crystal	case	method	remark	E_seg of Dy from mid-film, negative = favorable [eV per Dy]
unsupported 6-cation-layer ZrO2 (101) slab cleaved from the tetragonal P42/nmc phase	indexed on a 3.6 × 3.6 × 5.2 Å cell, bare, doped with 2 Dy for Zr and 1 O vacancy per 45 Å² cell, dopants in the second cation layer	r2SCAN+rVV10	this method missed its lab check; the doped film is only metastable with the dopants in the middle	-0.443
unsupported 6-cation-layer HfO2 (001) slab cleaved from the monoclinic P21/c phase	2×1 cell, bare, doped with 2 Dy for Hf and 1 O vacancy per 53 Å² cell, dopants in the second cation layer	LDA on r2SCAN+rVV10 geometries	the same calculation in r2SCAN+rVV10 missed its lab check; includes a lasting rearrangement of the host	-0.419